{"formula": "SnInSb", "sg": "P3m1", "case": "(11-20)-oriented surface, 4.3 Å film", "xc": "HSE06", "ionization potential (IP) [eV]": 4.31}
{"formula": "TiTa2NbC4", "sg": "P4/mmm", "case": "neutral Ta-on-Nb antisite, 32-atom cell", "xc": "r2SCAN", "mean outward relaxation of the nearest neighbours around the defect [Å]": -0.015, "largest displacement of a host atom [Å]": 0.017}